Calculated properties

## kesterite-type copper magnesium tin selenide, N substitutional on Se
r²SCAN with HSE06 band edges results
acceptor level (0/-) above E_v: 0.05 eV
acceptor level (0/-) below E_c: 0.92 eV

## stibioclaudetite (SbAsO3) in P21/c, interstitial H
DD-RSH-CAM results
donor level (+/0) above E_v: 3.79 eV
donor level (+/0) below E_c: 1.59 eV
acceptor level (0/-) above E_v: 3.85 eV
acceptor level (0/-) below E_c: 1.54 eV

## 2H-tungsten diselenide in P6_3/mmc, Zn interstitial defect
r²SCAN+rVV10 with HSE06 band edges results
remark: further charges may be stable
double donor level (2+/+) above E_v: 0.45 eV
double donor level (2+/+) below E_c: 1.05 eV
donor level (+/0) above E_v: 0.79 eV
donor level (+/0) below E_c: 0.71 eV

## MgSnO3 in R3c, Mg vacancy
HSE results
double acceptor level (-/2-) above E_v: 1.64 eV
double acceptor level (-/2-) below E_c: 2.50 eV

## Sr2(NO3)(OH)3 in P-62m, Pm substitutional on Sr
HSE results
remark: further charges may be stable; 4f levels left out
donor level (+/0) above E_v: 4.09 eV
donor level (+/0) below E_c: 0.66 eV

## CdZn3Se4 in P-4m2, Zn self-interstitial
HSE results
remark: further charges may be stable
transition level (2+/0) above E_v: 1.88 eV
transition level (2+/0) below E_c: 0.23 eV

## 4H-SiC in P63mc, Al on Si's site next to interstitial C
r²SCAN results
transition level (3+/+) above E_v: -0.29 eV
donor level (+/0) above E_v: 1.17 eV
acceptor level (0/-) above E_v: 1.66 eV
double acceptor level (-/2-) above E_v: 2.66 eV

## ordered inverse spinel magnesium orthotitanate, Ti self-interstitial
r²SCAN with HSE06 band edges results
transition level (4+/3+) above E_v: 3.43 eV
transition level (4+/3+) below E_c: 1.80 eV
triple donor level (3+/2+) above E_v: 3.88 eV
triple donor level (3+/2+) below E_c: 1.35 eV

## beta-silicon nitride, O interstitial defect adjacent to a Mg substitutional on Si
PBE0 results
remark: Mg_Si–O_i can rearrange into a lower defect
double acceptor level (-/2-) above E_v: 2.16 eV

## hafnium oxide in Pca2_1, H interstitial defect adjacent to a Ta substitutional on Hf
PBE0 results
transition level (2+/0) above E_v: 4.15 eV
acceptor level (0/-) above E_v: 5.22 eV
double acceptor level (-/2-) above E_v: 5.53 eV
triple acceptor level (2-/3-) above E_v: 5.63 eV

## Hf3ZrS8 in R-3m, interstitial Hf
HSE results
remark: further charges may be stable
donor level (+/0) above E_v: 1.59 eV
donor level (+/0) below E_c: 0.11 eV

## LiNbO3-type ZnSnO3 in R3c, interstitial Sn
HSE results
remark: further charges may be stable
transition level (4+/3+) above E_v: 2.92 eV
transition level (4+/3+) below E_c: 0.22 eV
triple donor level (3+/2+) above E_v: 3.02 eV
triple donor level (3+/2+) below E_c: 0.12 eV
double donor level (2+/+) above E_v: 3.09 eV
double donor level (2+/+) below E_c: 0.05 eV

## SrCa3Ge2 in Pmc2_1, Li substitutional on Ca, Wyck. 2b, frac. coords. 0.5 0.18 0.67
HSE results
acceptor level (0/-) above E_v: 0.01 eV
acceptor level (0/-) below E_c: 0.81 eV

## InGaZnO4 in P2/m, N on O's site next to a vacancy of Zn, an ordered alloy
r²SCAN results
remark: N_O–v_Zn(+3) can rearrange into a lower defect; the host may rearrange around N_O–v_Zn(+3); N_O–v_Zn(+2) can rearrange into a lower defect; the host may rearrange around N_O–v_Zn(+2); N_O–v_Zn can rearrange into a lower defect
triple donor level (3+/2+) above E_v: 0.65 eV

## ZnSiAsP in I2_12_12_1, Si vacancy
HSE results
remark: further charges may be stable
triple acceptor level (2-/3-) above E_v: 1.61 eV
triple acceptor level (2-/3-) below E_c: 0.21 eV

## Cu2CdGeTe2S2 in C2, In on Cd's site
DD-RSH-CAM results
donor level (+/0) above E_v: 1.35 eV
donor level (+/0) below E_c: 0.00 eV